Simulation summary

Nb3TaTi4C8 (C2/m, no. 12), neutral antisite Ta on the Ti sublattice (site 1 of 2), 48-site supercell, all Δμ = 0 relative to the elemental phases by DFT-r2SCAN => defect formation enthalpy ΔH_f 0.53 eV
TiFe3Bi3PbO12 (P1, no. 1), neutral O vacancy (site 11 of 12), supercell of 40 atoms by r2SCAN+rVV10 (remark: not the ground state) => net spin magnetisation per cell 28 Bohr magnetons, highest spin moment of any atom 3.855 Bohr magnetons
Mn2CoAl (F-43m), Rh substituting for Co, 1 in 8 by DFT-r2SCAN => lattice parameter a 5.933 Å, mean dopant–neighbour distance over the 8 closest atoms 2.616 Å, change in cell volume per atom 1.345 %
AgAlTe2 (silver aluminum telluride) (I-42d, no. 122), Pt at the Ag position, 1 out of 8 by optB88-vdW (remark: doubtful: the moment doesn't fit the electron count, so bands are partly filled on this k-mesh) => net spin magnetisation per cell 0.775 Bohr magnetons, highest spin moment of any atom 0.313 Bohr magnetons
HgCd3SeTe3 (Cm, no. 8) by Stillinger-Weber (force field) (remark: without LO-TO splitting) => highest phonon wavenumber at q = 0 (without LO–TO splitting) 224 cm^-1
La3Pt2Ge4 (C2/m), (010) surface, 8.7 Å film by DFT-r2SCAN => workfunction 3.68 eV
(110) VHf4N4 surface (I4/m, no. 87), film 19.5 angstroms in thickness by PET-OMat-S (machine-learned potential) => surface energy σ 2.34 J/m2
W12Al2Nb (I4/m, no. 87) by DFT-PBEsol => bulk elastic modulus 274 GPa
(10-11) In4Sr2Ba3 surface (P-3m1, no. 164), film 13.8 angstroms in thickness by DFT-HSE06 (remark: doubtful: it includes the strain energy of another functional's geometry) => surface energy σ 0.48 J/m2
Zn2HgMgSe4 (I-42m, no. 121) by DFT (LDA) => calculated maximum gap around the Fermi energy 0.858 eV, calculated energy of the lowest unoccupied state relative to the highest occupied state 0.858 eV
Ga6ScMg (P4/mmm, no. 123), Pb at the Ga position (site 1 of 2), 1 out of 24 by HSE03 => DOS within ~0.4 eV of E_F 0.364 states/eV per atom
TiNb6Ga (Amm2), Al substituting for Ga, 1 in 4 by DFT-HSE06 (remark: doubtful: it includes the strain energy of another functional's geometry) => energy of substitution 0.13 eV
(010) In3YLa2Te6 surface (C2/m, no. 12), film 6.7 angstroms in thickness by DFT-HSE06 => E_vac − E_CBM 3.25 eV
(11-20) AlCdSbSe surface (R3m, no. 160), film 19.5 angstroms in thickness by DFT-HSE06 => ionisation energy 5.49 eV
PdZrMoSe6 (Cm) by DFT-r2SCAN => calculated band gap E_g 0.00 eV
PtAu3 (P4/mmm), (110) surface, 8.1 Å film by PET-OMat-S (machine-learned potential) => surface energy σ 1.09 J/m2